Calculated properties

When As3 Pt10 Te17 (P-1) (spin polarisation off) is calculated with r2SCAN meta-GGA, the formation energy per atom is -0.40 eV/atom.
When Ba1 Fe3 Ga3 (P2_1/m) is calculated with GGA-PBEsol, the formation energy per atom is -0.11 eV/atom.
When YFeGe2 (P21/m) (no spin) is calculated with r2SCAN meta-GGA, the formation energy per atom is -0.43 eV/atom.
We ran r2SCAN meta-GGA on KMo2O5 (Pnma) and found that its formation energy per atom is -2.06 eV/atom.
When Cu5Si2S7 (Cc) is calculated with r2SCAN meta-GGA, the formation energy per atom is -0.54 eV/atom.
We ran r2SCAN meta-GGA on ScNiSi2 (Cmcm) and found that its formation energy per atom is -0.77 eV/atom.
When B4 Nb1 Ti3 (Amm2) is calculated with r2SCAN meta-GGA, the formation energy per atom is -0.89 eV/atom.
We ran r2SCAN meta-GGA on Co1 Fe2 Ni1 P8 (P1) and found that its formation energy per atom is -0.43 eV/atom.
We ran r2SCAN meta-GGA on Al2 Li1 Rh1 (Cmcm) and found that its formation energy per atom is -0.69 eV/atom.
We ran r2SCAN meta-GGA on Al13 Zn7 Zr6 (Cmmm) and found that its formation energy per atom is -0.45 eV/atom.
We ran r2SCAN meta-GGA on Cr4 Nb9 S16 (C2) and found that its formation energy per atom is -1.16 eV/atom.
We ran HSE06 hybrid DFT on ordered Ge0.1Si0.9 (Pbam) (spin polarisation off) and found that its formation energy per atom is 0.03 eV/atom.
We ran r²SCAN+rVV10 on Au1 Pt1 Sn2 (P-3m1) and found that its formation energy per atom is -0.36 eV/atom.
We ran r2SCAN meta-GGA on B5 Cu1 Hf3 Hg1 (P-3m1) and found that its formation energy per atom is -0.77 eV/atom.
When samarium pyrogermanate (Pnma) is calculated with r2SCAN meta-GGA, the formation energy per atom is -2.78 eV/atom.
When UHf3C4 (Pmmm) is calculated with r2SCAN meta-GGA, the formation energy per atom is -0.86 eV/atom.
We ran r2SCAN meta-GGA on Ca1 S2 Se2 Sn2 Sr1 (I4/mmm) and found that its formation energy per atom is -1.40 eV/atom.
We ran r2SCAN meta-GGA on cupromolybdite (Cu3Mo2O9) and found that its formation energy per atom is -1.51 eV/atom.
We ran r2SCAN meta-GGA on AcNi2B2C (I4/mmm) and found that its formation energy per atom is -0.35 eV/atom.
When Zn2(NH2)F3 (Pmmn) is calculated with HSE06 hybrid DFT, the formation energy per atom is -1.58 eV/atom.
When Ba4 O19 Pt6 (I23) is calculated with r2SCAN meta-GGA, the formation energy per atom is -1.33 eV/atom.
When C9 Cu1 Hf2 N2 Ta8 (R-3m) is calculated with r2SCAN meta-GGA, the formation energy per atom is -0.77 eV/atom.
When fresnoite-type Rb2V3O8 is calculated with r²SCAN+U, the formation energy per atom is -2.45 eV/atom.
When magnesium manganite (I4_1/amd) is calculated with r2SCAN meta-GGA, the formation energy per atom is -2.36 eV/atom.